Simulation summary

When Mn₃Ni [Pm-3m, no. 221] is calculated with DFT (PBEsol) (remark: doubtful), the bulk modulus is 297 GPa.